{"compound": "(001)-oriented Mn4CoAl5 surface", "space_group": "P4/mmm", "system": "outermost layer Mn, subsurface Al, Mn, Al, Mn, Al and Co", "method": "r2SCAN", "work function [eV]": 3.81}